Computed values

Compound  Symmetry  Case  Method  Remark  Result
polar orthorhombic ZrO2  -  P at an interstitial site  r²SCAN with HSE06 band edges  -  (5+/3+) transition level above the valence band 2.57 eV; (5+/3+) transition level below the conduction band 2.92 eV; (3+/+) transition level above the valence band 3.29 eV; (3+/+) transition level below the conduction band 2.20 eV; (+/-) transition level above the valence band 3.80 eV; (+/-) transition level below the conduction band 1.70 eV
Ruddlesden-Popper SrLa2Al2O7  -  Y on the Sr site  HSE06  further charges may be stable  (+/0) donor level above the valence band 4.35 eV; (+/0) donor level below the conduction band 0.02 eV
tetragonal CsNa8B21O36  #82  Ba on the Cs site  r²SCAN with HSE06 band edges  -  (+/0) donor level above the valence band 5.31 eV; (+/0) donor level below the conduction band 1.24 eV; (0/-) acceptor level above the valence band 6.36 eV; (0/-) acceptor level below the conduction band 0.20 eV
In3GaP4  P-43m  O on P's site  HSE06  -  (+/0) donor level above the valence band 1.27 eV; (+/0) donor level below the conduction band 0.30 eV; (0/-) acceptor level above the valence band 1.34 eV; (0/-) acceptor level below the conduction band 0.23 eV
orthorhombic CsLiHgS2 (cesium lithium mercury sulfide)  #67  vacancy on the Li sublattice  r²SCAN+rVV10 with HSE06 band edges  further charges may be stable  (3+/+) transition level above the valence band 0.05 eV; (3+/+) transition level below the conduction band 3.45 eV; (+/-) transition level above the valence band 0.90 eV; (+/-) transition level below the conduction band 2.59 eV
cubic NaPrTe2 (sodium praseodymium telluride)  #227  vacancy on the Te sublattice  r²SCAN+rVV10 with HSE06 band edges  further charges may be stable; 4f levels left out  (2+/+) double donor level above the valence band 1.12 eV; (2+/+) double donor level below the conduction band 0.51 eV
tetragonal Mg2SnGeP4  #82  H at an interstitial site  r²SCAN with HSE06 band edges  -  (+/-) transition level above the valence band 1.44 eV; (+/-) transition level below the conduction band 0.84 eV
chalcopyrite AgGaS2  I-42d  N on S's site  HSE06  -  (0/-) acceptor level above the valence band 0.56 eV; (0/-) acceptor level below the conduction band 1.69 eV